Simulation summary

crystal	space group	theory	remark	result
Cs2NaAlBr3F3	Fmm2	MS0	doubtful	hole eff. mass (directional harmonic avg.) 1.142 m0
CuAgV2O6	R3	PBEsol	-	hole eff. mass (directional harmonic avg.) 2.966 m0; Voigt–Reuss–Hill shear modulus 24.28 GPa; Young's modulus (Voigt–Reuss–Hill average) 68.69 GPa; ω_max(Γ) of the simulation cell 737.5 cm^-1; enthalpy of mixing ΔH_mix from the R3̄ end members CuVO₃ and AgVO₃ 24.93 meV atom⁻¹; Poisson's ratio (Voigt–Reuss–Hill average) 0.414
CaZrO₃	R3c	r2SCAN	-	hole eff. mass (directional harmonic avg.) 2.257 m0
BiGaSb₂S₆	R3m	r²SCAN+D3(BJ)	-	hole eff. mass (directional harmonic avg.) 0.876 m0
TlIn₄I₂Br₃	Imm2	r2SCAN	-	hole eff. mass (directional harmonic avg.) 0.319 m0; ω_max(Γ) of the simulation cell 97.95 cm^-1; enthalpy of mixing ΔH_mix from the Immm end members TlIn₄I₅ and TlIn₄Br₅ 7.748 meV atom⁻¹
In₃Ga₂AlP₆	P4̄m2	PBEsol	-	hole eff. mass (directional harmonic avg.) 0.193 m0; Voigt–Reuss–Hill shear modulus 39.53 GPa; Young's modulus (Voigt–Reuss–Hill average) 100.9 GPa; elastic tensor component C11 136.0 GPa; elastic tensor component C12 32.20 GPa
Fr₂NbSeI₃Cl₂	Cm	r2SCAN	-	hole eff. mass (directional harmonic avg.) 0.777 m0; ω_max(Γ) of the simulation cell 341.3 cm^-1; enthalpy of mixing ΔH_mix from the I4mm end members Fr₂NbSeCl₅ and Fr₂NbSeI₅ 17.60 meV atom⁻¹
MgGa₂Se₄	P4̄2m	PBEsol	doubtful	hole eff. mass (directional harmonic avg.) 0.804 m0
Li₂LuAlO₄	I4̄2m	r2SCAN	doubtful	hole eff. mass (directional harmonic avg.) 2.379 m0
Rb₂NaRhI₄Br₂	C2/m	TASK	doubtful	hole eff. mass (directional harmonic avg.) 3.277 m0
AgCuAl2Te4	I-42m	LDA	-	hole eff. mass (directional harmonic avg.) 0.202 m0; Voigt–Reuss–Hill shear modulus 22.25 GPa; Young's modulus (Voigt–Reuss–Hill average) 59.36 GPa; elastic tensor component C11 78.25 GPa; elastic tensor component C12 51.13 GPa
Mg2SiSe4	I-42m	HSE06	doubtful	hole eff. mass (directional harmonic avg.) 0.920 m0
InGaY₄N₆	Cm	vdW-DF3-opt2	-	hole eff. mass (directional harmonic avg.) 0.466 m0
BePb₄SSe₄	R3m	PBEsol	-	hole eff. mass (directional harmonic avg.) 0.524 m0
Tl₂SnPbS₃	Cm	mBEEF	-	hole eff. mass (directional harmonic avg.) 0.242 m0
Ba₂In₂O₅	C2/m	AM05	doubtful	hole eff. mass (directional harmonic avg.) 1.429 m0
Pb₂HfGeN₄	Cm	PBEsol	-	hole eff. mass (directional harmonic avg.) 0.763 m0; Voigt–Reuss–Hill shear modulus 45.15 GPa; Young's modulus (Voigt–Reuss–Hill average) 115.8 GPa; Poisson's ratio (Voigt–Reuss–Hill average) 0.282; longitudinal wave velocity of the polycrystalline aggregate 3.997 km s⁻¹
Cd₃Zn₂Se₃Te₂	Cm	N12	-	hole eff. mass (directional harmonic avg.) 0.450 m0
Cd2PAt	I-42d	TASK	-	hole eff. mass (directional harmonic avg.) 0.345 m0
Cd₃ZnSTe₃	P3m1	LDA	-	hole eff. mass (directional harmonic avg.) 0.151 m0
CaHfIrAl	F-43m	PBEsol	doubtful: two programs disagree under PBEsol	hole eff. mass (directional harmonic avg.) 0.631 m0
Sr₄AsP₁₁	P1	r²SCAN+D4+SOC	doubtful	hole eff. mass (directional harmonic avg.) 0.848 m0
SnHfS4	R3m	rVV10	-	hole eff. mass (directional harmonic avg.) 0.524 m0
LaLuCu₂O₂S₂	P4mm	PBEsol+U	-	hole eff. mass (directional harmonic avg.) 0.583 m0; Voigt–Reuss–Hill shear modulus 26.83 GPa; Young's modulus (Voigt–Reuss–Hill average) 73.50 GPa; elastic tensor component C11 192.7 GPa; elastic tensor component C12 52.07 GPa